DFT results

Calculations on Si on Zr's site in reidite (ZrSiO4) [I41/a] (in the growth that favours it most) with r²SCAN with HSE06 band edges yield a ΔH_f (E_F = E_VBM + E_g/2) of 4.71 eV.
Calculations on a C-on-P substitution (CP) in IrSbP [P21/c, no. 14] (in the growth that favours it most) with r²SCAN with HSE06 band edges (remark: further charges may be stable) yield a ΔH_f (E_F = E_VBM + E_g/2) of 2.66 eV.
With r²SCAN+rVV10 with HSE06 band edges, we obtain for a missing Ag atom (VAg) in barium silver scandium selenide (BaAgScSe3) [P21/m, no. 11] (in the growth that favours it most) a ΔH_f (E_F = E_VBM + E_g/2) of 0.12 eV.
Calculations on interstitial H (H_i) in 3R beta-copper thiocyanate [R3m, no. 160] (in the growth that favours it most) with r²SCAN with HSE06 band edges yield a ΔH_f (E_F = E_VBM + E_g/2) of 0.80 eV.